Simulation summary

formula	symmetry	functional	result
Co3Cd2O8	P-1, #2	r2SCAN+U	mean Bader charge (Cd) 1.40 e; mean Bader charge (Co) 1.67 e; mean Bader charge (O) -0.98 e
Rb2NaScBi2	Ibam	r2SCAN+rVV10	mean Bader charge (Rb) 0.72 e; mean Bader charge (Na) 0.78 e; mean Bader charge (Sc) 1.51 e; mean Bader charge (Bi) -1.87 e